Compound  Symmetry  Case  Theory  Remark  Surface energy γ [J/m2]
monoclinic Li₂Sn₂S₃(312̄) slab  C2/c  -  r2SCAN+rVV10  -  0.36
monoclinic CuZnZrTe₃(201̄) slab  C2/m  -  DFT-r2SCAN  -  0.22
triclinic Hf₁₅AuC₈N₈(010) slab  P1  -  DFT-r2SCAN  -  1.86
monoclinic Ag₂InTe₃(111̄) slab  Cc  -  r2SCAN+rVV10  -  0.40
monoclinic Bi₅Cu₄S₁₀(201̄) slab  C2/m  -  r2SCAN+rVV10  -  0.40
Ta8Mn  I4/mmm  (301) surface  DFT-r2SCAN  -  2.50
CsTaWO6  Imma  (103) surface  DFT-r2SCAN  perhaps lowered by a distortion  1.04
monoclinic ZnNiGe₂O₆(110) slab  C2/c  -  DFT-r2SCAN  -  0.92
orthorhombic YScAl(031) slab  Cmcm  -  DFT-r2SCAN  -  1.36
tetragonal Zr₃Si(210) slab  P4₂/n  -  DFT-r2SCAN  -  1.96
orthorhombic La₃Pt₄Zn₇(012) slab  Immm  -  DFT-r2SCAN  -  1.10
monoclinic NaTlBaO₃(101̄) slab  Cc  -  DFT-r2SCAN  -  0.57
Ta2Ni3Ru3  Pmmm  (112) surface  DFT-r2SCAN  -  2.62
trigonal CdMnTeO₆(0001) slab  P312  -  r2SCAN+U  -  0.86
rhombohedral Hf₂NiAl₃(011̄2) slab  R3̄m  spin-restricted  DFT-r2SCAN  -  2.13
hexagonal Ti₁₀Ga₃Sb₃(101̄0) slab  P6̄2m  -  DFT-r2SCAN  -  1.67